## TlInSeCl$_{6}$ (space group I$\bar{4}$, #82), -2.4% [001] uniaxial strain
r²SCAN results
lattice constant a: 7.072 Å
lattice constant c: 9.676 Å
density: 4.192 g/cm³
mean distance to the nearest neighbour: 2.649 Å
shortest distance from Tl to its first shell of neighbours: 3.477 Å
longest distance from Tl to its first shell of neighbours: 3.536 Å

## Au$_{4}$AgIn (space group C2/m, #12)
PET-OMat-S (machine-learned potential) results
volume: 19 Å³/atom

## eta-Ti$_{3}$N$_{2}$
MACE-MPA-0 (machine-learned potential) results
formation energy: -1.5 eV/atom

## ordered Hf$_{1.5}$Zr$_{0.5}$N (space group Amm2, #38)
HSE results
calculated band gap: 0.0 eV

## Mg$_{3}$BN$_{3}$ (space group P4/mmm, #123), -1.2% [001] uniaxial strain
DD-r²SCANH results
calculated smallest direct gap: 1.984 eV

## MoMgZn2 (space group P4/mmm)
PET-OMat-S (machine-learned potential) results
shear modulus (Hill average): 26.96 GPa
Young's modulus (Hill average): 73.27 GPa
elastic constant C11: 183.3 GPa
elastic constant C12: 31.93 GPa
elastic constant C13: 58.16 GPa
elastic constant C33: 121.6 GPa

## ordered Sn$_{0.5}$Ge$_{0.5}$O$_{2}$ (space group P2/c, #13)
r²SCAN results
calculated smallest direct gap: 2.429 eV

## Sr2PtZnN (space group P4/mmm)
HSE results
volume: 23 Å³/atom

## TiY3N4 (space group Pm)
LDA results
density of states within about 0.2 eV of the Fermi level: 0.318 states/eV per atom

## Cd$_{3}$ZnS$_{3}$Se (space group R3m, #160)
LDA results
hole mass (harmonic mean over directions): 0.254 m_e
shear modulus (Hill average): 21.10 GPa
Young's modulus (Hill average): 57.26 GPa
elastic constant C11: 100.4 GPa
elastic constant C12: 51.82 GPa

## YCoAl$_{5}$ (space group P4/mmm, #123)
HSE results
remark: without LO-TO splitting
highest zone-center phonon frequency: 396 cm-1

## Ca$_{2}$Zn$_{3}$S$_{5}$ (space group R3m, #160)
r²SCAN results
hole mass (harmonic mean over directions): 0.682 m_e